Computed values

Task: estimate the r2SCAN+U (U by linear response) result for ε-FeO(OH) (element: Fe).
Answer: electronic band gap from r²SCAN with its own on-site U and no intersite V 3.33 eV

Task: estimate the r2SCAN+U (U by linear response) result for MnS (space group P63/mmc) (element: Mn).
Answer: electronic band gap from r²SCAN with its own on-site U and no intersite V 2.91 eV

Task: estimate the r2SCAN+U (U by linear response) result for hexagonal LiMnScSe3 (space group No. 182) (element: Mn).
Answer: electronic band gap from r²SCAN with its own on-site U and no intersite V 2.24 eV

Q: What does r2SCAN+U (U by linear response) give for tetragonal CrF2 (space group No. 140) (element: Cr)?
A: The electronic band gap from r²SCAN with its own on-site U and no intersite V is 5.25 eV.